Calculated properties

DFT (r2SCAN) gives an O atom (bonded to 2 In and 1 Ga; 3.94 Å from the defect) at interstitial H (charge +1; as a hydroxyl; nearest metals In at 2.6 Å, In at 2.6 Å, Ga at 2.8 Å, Zn at 3.4 Å and In at 3.5 Å) in amorphous InGaZnO4 of low density (4.75 g/cm³) (remark: not checked against measurements; a learned potential made the glass; without the cell's charged background, about 0.2 eV higher per unit of positive charge; with the core hole its sign may differ) an initial-state contribution to the O 1s binding energy shift from the average over O atoms in the defect-free film of -0.07 eV and an initial-state ΔBE(O 1s) vs. the same atom without the defect of -0.02 eV.